Simulation summary

At the HISS level, an O vacancy near the SiO₂/4H-SiC interface on the polar basal-plane faces (3.8 Å into amorphous SiO₂ from interface 2 (C face, (0001̄), of 4H-SiC), site bonded to 2 Si) (remark: one site in one model; the same calculation in HSE06 missed its lab check) shows an E(+2/0) − EV in terms of the 4H-SiC valence band edge of 1.85 eV.